Calculated properties

t-phase HfO2 (space group P42/nmc) with 6.25 cation% La and 6.25 cation% Ta, epitaxial constraint: polar phase (001), biaxial strain -2%, orientation of lowest energy for this phase, 1 SQS, Hf28La2Ta2O64; r2SCAN+rVV10 (remark: the tetragonal cell is distorted, and is tetragonal only on average); mean bond length of Ta 1.958 Å